Simulation summary

tailed-C7 adsorbed on Ru(10-15), tailed-C7: a ring of six bare carbon atoms with a seventh on it; r²SCAN+rVV10//rev-vdW-DF2 (remark: the same calculation in rev-vdW-DF2 missed its lab check); formation energy (against CH4(g) and H2(g)): 11.43 eV